Formula  Space group  Case  Functional  Remark  Result  observed
RuSrGe3(11-20) slab  P63/mmc  12.3 Å thick layer  DFT-r2SCAN  -  average DOS within approximately ±0.4 eV of the Fermi level 0.444 states/eV per atom  -
Co2C  Pnnm  -  DFT-HSE06  -  average DOS within approximately ±0.4 eV of the Fermi level 0.516 states/eV per atom  -
Sn6MgCa  P4/mmm  -  DFT-HSE06  -  average DOS within approximately ±0.4 eV of the Fermi level 0.396 states/eV per atom  -
Al6CoGe2  P31m  neutral missing Ge atom, supercell of 27 atoms  HISS  -  average DOS within approximately ±0.4 eV of the Fermi level 0.243 states/eV per atom  -
Sn4Ru4Sr3  I-42m  neutral missing Sn atom, supercell of 33 atoms  GAM  -  average DOS within approximately ±0.4 eV of the Fermi level 0.745 states/eV per atom  -
ZrTaSeTe3  P3m1  neutral Ta-on-Zr antisite, 24-atom cell  DFT (LDA)  -  average DOS within approximately ±0.4 eV of the Fermi level 0.512 states/eV per atom  -
Fe3Co4NiB4  Cmm2  Ag substituting for Fe (next to 4 B, 8 Co, 1 Fe and 2 Ni), 1 in 9  DFT-r2SCAN  -  average DOS within approximately ±0.4 eV of the Fermi level 0.575 states/eV per atom; DOS spin polarization near EF -56.25 %; M_tot per cell 35.48 Bohr magnetons; maximum spin magnetic moment on a single atom 2.655 Bohr magnetons  -
In6Pd6Sr  C2/m  -  vdW-DF2  -  average DOS within approximately ±0.4 eV of the Fermi level 0.496 states/eV per atom  -
BaNb4O6  P4/mmm  -  DFT-HSE06  -  average DOS within approximately ±0.4 eV of the Fermi level 0.164 states/eV per atom  -
CoRu3Y2Si4  P-4m2  -  DFT-HSE06  -  average DOS within approximately ±0.4 eV of the Fermi level 0.326 states/eV per atom  -
Mo2C  P-31m  -  DFT-r2SCAN  -  average DOS within approximately ±0.4 eV of the Fermi level 0.660 states/eV per atom  -
Al4Au3MgSr2  P-4m2  neutral missing Au atom (4-fold site), supercell of 30 atoms  DFT-HSE06  -  average DOS within approximately ±0.4 eV of the Fermi level 0.426 states/eV per atom  -
GaZnZr4  P4/mcc  -  r2SCAN+SOC  -  average DOS within approximately ±0.4 eV of the Fermi level 1.108 states/eV per atom  -
Hf2V3Rh  R-3m  -  DFT-HSE06  -  average DOS within approximately ±0.4 eV of the Fermi level 0.475 states/eV per atom  -
RuRh2Pt  I-4m2  neutral Pt-on-Rh antisite (site 1 of 2), 32-atom cell  SOGGA  -  average DOS within approximately ±0.4 eV of the Fermi level 1.243 states/eV per atom  -
TaZr3Ca4N8  R-3m  substitutional As on the N site (next to 3 Ca and 3 Zr), substitution level 1/16  r2SCAN+D3(BJ)  -  average DOS within approximately ±0.4 eV of the Fermi level 0.139 states/eV per atom  -
AgAl  P21/m  neutral Al-on-Ag antisite (site 1 of 2), 32-atom cell  DFT-r2SCAN  -  average DOS within approximately ±0.4 eV of the Fermi level 0.231 states/eV per atom  -
MgIn8  I4/mmm  -  DFT-HSE06  doubtful  average DOS within approximately ±0.4 eV of the Fermi level 0.418 states/eV per atom  -
MoCrSr4O8  Cmmm  -  v2-sregTM  -  average DOS within approximately ±0.4 eV of the Fermi level 0.261 states/eV per atom; DOS spin polarization near EF 31.49 %; maximum spin magnetic moment on a single atom 2.499 Bohr magnetons  -
La2Pd6BSn  C2/m  neutral Sn self-interstitial, supercell of 30 atoms  HISS  -  average DOS within approximately ±0.4 eV of the Fermi level 0.362 states/eV per atom  -
CoPdNi6  Cmmm  neutral Co vacancy, 32-atom cell  DFT-PBEsol  -  average DOS within approximately ±0.4 eV of the Fermi level 1.417 states/eV per atom; DOS spin polarization near EF -64.79 %; M_tot per cell 21.97 Bohr magnetons; maximum spin magnetic moment on a single atom 1.875 Bohr magnetons  -
Cr4SbSe8  R-3m  -  v2-sregTM  -  average DOS within approximately ±0.4 eV of the Fermi level 0.401 states/eV per atom; DOS spin polarization near EF 78.58 %; maximum spin magnetic moment on a single atom 3.132 Bohr magnetons  -
Cu9Zr2Y  R-3m  neutral Y on the Zr site, supercell of 36 atoms  DFT-PBEsol  -  average DOS within approximately ±0.4 eV of the Fermi level 0.728 states/eV per atom  -
LaAu4ZnAl2  R-3m  Cu substituting for Zn, 1 in 4  DFT-HSE06  -  average DOS within approximately ±0.4 eV of the Fermi level 0.328 states/eV per atom  -
Sn2Ag4La3Ge2  C2/m  substitutional Al on the Sn site, substitution level 1/6  SOGGA  -  average DOS within approximately ±0.4 eV of the Fermi level 0.348 states/eV per atom  -
PbSn2Nb2TiZr3  Amm2  -  HSE03+SOC  -  average DOS within approximately ±0.4 eV of the Fermi level 0.744 states/eV per atom  -
L12-ordered Pt3Co  -  -  HSEsol  -  average DOS within approximately ±0.4 eV of the Fermi level 0.549 states/eV per atom; DOS spin polarization near EF -1.06 %; maximum spin magnetic moment on a single atom 2.465 Bohr magnetons  ordered moment 1.64 μB (L1_2 ordered, for Co, bulk, chemically ordered, polarized neutron scattering)
Ag2Au9Pd  P4/mmm  neutral missing Au atom (site 3 of 4), supercell of 24 atoms  DFT-PBEsol  -  average DOS within approximately ±0.4 eV of the Fermi level 0.298 states/eV per atom  -
La10ZnAgPb6  P-31m  -  DFT (LDA)  -  average DOS within approximately ±0.4 eV of the Fermi level 1.138 states/eV per atom  -
Co3Ca2O8  C2/m  -  DFT-r2SCAN  -  average DOS within approximately ±0.4 eV of the Fermi level 0.277 states/eV per atom; DOS spin polarization near EF -96.52 %; maximum spin magnetic moment on a single atom 0.738 Bohr magnetons  -
Cu3Pd2Ba  P6/mmm  substitutional Au on the Pd site, substitution level 1/12  MS1  -  average DOS within approximately ±0.4 eV of the Fermi level 0.299 states/eV per atom  -
Pd5La2P2  P4/mmm  substitutional S on the P site, substitution level 1/8  SG4  -  average DOS within approximately ±0.4 eV of the Fermi level 0.354 states/eV per atom  -